Calculated properties

chalcopyrite ZnGeP2 in I-42d / GGA-PBE / elastic modulus C44: 61.38 GPa
Mg1 O6 Sn2 Zn1 in R3 / MACE-MPA-0 (machine-learned potential) / elastic modulus C44: 43.10 GPa / Poisson's ratio from the Hill-averaged bulk and shear moduli: 0.326 / aggregate compressional wave velocity VP: 6.132 km s⁻¹ / transverse sound velocity vt of the polycrystalline aggregate: 3.114 km s⁻¹ / Debye temperature from elastic constants: 456.4 K
AgBiPCl in R3m / PET-MAD-S 1.6+D3(BJ) (machine-learned potential) / elastic modulus C44: 4.41 GPa / Poisson's ratio from the Hill-averaged bulk and shear moduli: 0.427
Ba3 Nb2 O12 Zr2 in R-3m / SevenNet-l3i5 (machine-learned potential) / elastic modulus C44: 105.6 GPa / maximum zone-centre vibrational frequency of the computational cell: 805.7 cm⁻¹ / Poisson's ratio from the Hill-averaged bulk and shear moduli: 0.261 / aggregate compressional wave velocity VP: 7.063 km s⁻¹ / transverse sound velocity vt of the polycrystalline aggregate: 4.017 km s⁻¹ / Debye temperature from elastic constants: 537.6 K
Br2 Cs1 Li1 in P4/nmm / r²SCAN / elastic modulus C44: 4.08 GPa / Poisson's ratio from the Hill-averaged bulk and shear moduli: 0.317
Hf1 O4 Zr1 in I-4m2 / MACE-MPA-0+D3(BJ) (machine-learned potential) / elastic modulus C44: 16.60 GPa
Na2FeCdAs2 in P-4m2 / SevenNet-0 (machine-learned potential) / elastic modulus C44: 7.60 GPa
C3 Nb1 Ta1 Ti1 in I4mm / PET-MAD-S 1.6 (machine-learned potential) / elastic modulus C44: 131.9 GPa / Poisson's ratio from the Hill-averaged bulk and shear moduli: 0.215 / aggregate compressional wave velocity VP: 7.214 km s⁻¹ / transverse sound velocity vt of the polycrystalline aggregate: 4.349 km s⁻¹ / Debye temperature from elastic constants: 646.1 K